At the r²SCAN+U level, NaYMnWO6 [P21] shows a mass density of 6.24 g/cm3.
At the r2SCAN meta-GGA level, intermetallic Ti4AlBi2 [I4/mcm] shows a mass density of 7.40 g/cm3, an energy relative to competing phases of -15 meV atom⁻¹, a cohesive energy of the solid of 4.17 eV per atom and a density of states at the Fermi level of 0.52 per eV per atom.
According to HSE06 hybrid DFT, Mg2GaCr3S8 [R-3m] has a calculated smallest direct gap of 2.38 eV.
According to r2SCAN meta-GGA, the (221) face of gamma′-Ni$_3$Al [Pm$\bar{3}$m] has a surface energy σ of 2.4 J m-2.
According to r²SCAN+DMFT at 600 K, paramagnetic, ScTi$_4$N$_5$ [Immm] has a mass enhancement m*/m from DFT+DMFT of 1.18, a γ per formula unit (DMFT) of 9.8 mJ/(mol K²), a DMFT instantaneous local magnetic moment of 1.41 μB, a local magnetic moment at long times in dynamical mean-field theory of 0.08 μB and an energy gap from paramagnetic DMFT of 0.0 eV.
At the PBEsol+DMFT at 600 K with a fixed double counting level, VNiSi [Pnma] shows a DMFT magnetic-ion character of the band-edge states (lesser of the two edge values, 0 if there is no gap or a broad band defines it) of 0.00 %.
According to diffusion Monte Carlo on cohesion (with LDA's fixed nodes, against r²SCAN), B-type Y$_2$O$_3$ has a cohesive energy correction ΔE$_{coh}$ from diffusion quantum Monte Carlo of 0.10 eV per atom.
According to r2SCAN meta-GGA, Sr$_3$Rh$_4$Pb$_{13}$ [Pm$\bar{3}$n] has a mass density of 10.56 g/cm3, an energy relative to competing phases of -16 meV atom⁻¹, a cohesive energy of the solid of 3.56 eV per atom and a density of states at the Fermi level of 0.46 per eV per atom.
At the r2SCAN meta-GGA level, AgCrSe2 [R3m] shows a formation energy of -0.6 eV per atom.
According to r2SCAN meta-GGA, the (211) face of VCo [Pm$\bar{3}$m] has a surface energy σ of 3.0 J m-2.
According to r2SCAN meta-GGA, Cs$_3$Au$_3$As$_2$ [R$\bar{3}$m] has a net magnetic moment μ of 0.0 μB/atom.
According to r2SCAN meta-GGA, LiCoMnO4 [P4322] has a cell volume per atom of 9 Å³ per atom.